DFT results

DFT (PBE) gives Ga4PAsSb2 [Ama2, no. 40] (remark: doubtful: it includes the strain energy of another functional's geometry) a formation energy of -0.21 eV per atom.